{"formula": "Pb₂NbO₂(SeO₃)₂Cl", "sg": "#4", "xc": "r2SCAN+D4", "lattice constant a [Å]": 8.516, "lattice constant b [Å]": 5.417, "lattice constant c [Å]": 10.751, "cell angle β [degrees]": 111.71}